| Crystal | System | Theory | Remark | log10 of the molecular desorption rate constant in s⁻¹ at 250 °C | log10 of the molecular desorption rate constant in s⁻¹ at 400 °C |
|---|---|---|---|---|---|
| methyl-terminated amorphous SiO$_{2}$ with residual OH (2.8 Si-CH$_{3}$ and 1.4 OH per nm²), a model of SiOCH | MoO2Cl2 adsorbed on a full inhibitor layer of acetic acid (bound by AcOH + OH* → C2H3O2* + H2O; 0.7 per nm²), simulation cell cross-section 1.45 nm² | transition-state theory on HSE06-D3(BJ)//r²SCAN+rVV10 | not checked against measurements; one patch of a glass that a learned potential made; the slab may have a lower form; with estimated vibrations | 11.5 | 12.7 |